Crystal  Symmetry  Theory  Incompressibility [GPa]
Ga2CS  P3m1  LDA  100